Computed values

Q: What does r²SCAN+rVV10//rev-vdW-DF2 give for the decomposition of surface-bound CH3C(CH2)(CH3)N to surface-bound CH3C(CH2)CH3 and N on Mo(110) with 23.2 coadsorbed B atoms per nm² (surface cell area 1.12 nm²) (remark: the same calculation in rev-vdW-DF2 missed its lab check on clean surfaces' barriers)?
A: The forward activation barrier from the adsorbed reactant is 1.20 eV, the ETS − E(separately adsorbed products) is 1.48 eV and the ΔΔE_TS (covered − clean, each vs. gas phase) is 1.17 eV.

Task: estimate the r²SCAN+rVV10//rev-vdW-DF2 result for Al(CH3)ClI* → AlClI* + CH3* on the Al/Cu-terminated θ-CuAl2(101) surface (remark: the same calculation in rev-vdW-DF2 missed its lab check).
Answer: forward activation barrier from the adsorbed reactant 0.63 eV and transition-state energy relative to the gas-phase reactant -1.19 eV

Q: What does r²SCAN+rVV10//rev-vdW-DF2 give for H2O2* → OOH* + H* on EtCp-precovered Ir(111) (1.9 EtCp/nm²) (surface cell area 1.61 nm²) (remark: the same calculation in rev-vdW-DF2 missed its lab check on clean surfaces' barriers)?
A: The forward activation barrier from the adsorbed reactant is 0.40 eV.

Task: estimate the optB88-vdW//rev-vdW-DF2 result for the reaction N2H4* → 2 NH2* on Ru(0001) precovered with 2.0 tmm per nm² (1.02 nm² cell, tmm: trimethylenemethane) (remark: the same calculation in rev-vdW-DF2 missed its lab check on clean surfaces' barriers).
Answer: forward activation barrier from the adsorbed reactant 0.25 eV, ETS − E(separately adsorbed products) 2.11 eV and ΔΔE_TS (covered − clean, each vs. gas phase) 0.37 eV

Task: estimate the RPBE//rev-vdW-DF2 result for the splitting of CCHCHCCHC* into CHCHCCHC* + C* on Mo/Si mixed-terminated MoSi2(110) (tetragonal phase) (remark: the barrier may be too low, as DFT didn't follow the whole path).
Answer: forward activation barrier from the adsorbed reactant 1.59 eV

Q: What does RPBE//rev-vdW-DF2 give for the reaction RhF6* → RhF5* + F* on Rh(111) precovered with 15.9 Zn per nm² (1.01 nm² cell) (remark: it may split as it lands; further bonds break past the saddle)?
A: The forward activation barrier from the adsorbed reactant is 0.23 eV.

Q: What does r²SCAN+rVV10//rev-vdW-DF2 give for H transfer from adsorbed SiH3N(C(CH3)(NCH(CH3)2))(CH(CH3)2) to the Co/Si-terminated CoSi2(110) surface (forming SiH2N(C(CH3)(NCH(CH3)2))(CH(CH3)2)* and H*) (remark: the same calculation in rev-vdW-DF2 missed its lab check; a lower, chelated state may have been missed; it probably has a faster way to split)?
A: The forward activation barrier from the adsorbed reactant is 0.67 eV.

Task: estimate the optB88-vdW//rev-vdW-DF2 result for the reaction dmap* → CH3N(CH3)CH2C(CH3)O* + H* on Al-terminated NiAl(100) (dmap: 1-dimethylamino-2-propoxide) (remark: the same calculation in rev-vdW-DF2 missed its lab check; the barrier may be too low, as DFT didn't follow the whole path).
Answer: forward activation barrier from the adsorbed reactant 0.93 eV

Task: estimate the optB88-vdW//rev-vdW-DF2 result for HfF2(ads) → HfF(ads) + F(ads) on HfSi(210) (Si termination, b < c < a setting) (remark: the same calculation in rev-vdW-DF2 missed its lab check; the barrier may be too low, as DFT didn't follow the whole path).
Answer: forward activation barrier from the adsorbed reactant 1.63 eV

Task: estimate the RPBE//rev-vdW-DF2 result for the reaction Hf(NH2)Cp2Cl2* → HfCp2(NH)Cl2* + H* on Hf/N-terminated HfN(100) (remark: an adsorbate's ring lies on the surface, and has nearly left its metal).
Answer: forward activation barrier from the adsorbed reactant 1.06 eV

Q: What does rev-vdW-DF2 give for CH3CHCH2* → CH3CCH2* + H* on the Al-terminated Ni2Al3(10-11) surface (remark: this method missed its lab check)?
A: The forward activation barrier from the adsorbed reactant is 1.23 eV and the transition-state energy relative to the gas-phase reactant is -0.34 eV.

Task: estimate the RPBE//rev-vdW-DF2 result for the reaction dmap* → CH3CHCH2N(CH3)CH3* + O* on Ni/Si-terminated NiSi(010) (axes b < a < c) (dmap: 1-dimethylamino-2-propoxide).
Answer: forward activation barrier from the adsorbed reactant 1.34 eV

Q: What does optB88-vdW//rev-vdW-DF2 give for the reaction Ni(tmeda)(C2H5)Cl* → Ni(tmeda)(C2H4)Cl* + H* on Ni(111) (tmeda: tetramethylethylenediamine) (remark: the same calculation in rev-vdW-DF2 missed its lab check)?
A: The forward activation barrier from the adsorbed reactant is 0.67 eV.

Q: What does r²SCAN+rVV10//rev-vdW-DF2 give for *CH3NCH2 → *CH2NCH2 + *H over Pt(111) (remark: the same calculation in rev-vdW-DF2 missed its lab check)?
A: The forward activation barrier from the adsorbed reactant is 0.77 eV and the transition-state energy relative to the gas-phase reactant is -1.22 eV.

Task: estimate the optB88-vdW//rev-vdW-DF2 result for CHOH* → COH* + H* on the Si/Ti-terminated C54-TiSi2(131) surface (lattice parameters a < b < c) (remark: the same calculation in rev-vdW-DF2 missed its lab check).
Answer: forward activation barrier from the adsorbed reactant 0.91 eV